Computed values

Li2BaTe2 in Pnma by r2SCAN meta-GGA -> formation energy -1.5 eV/atom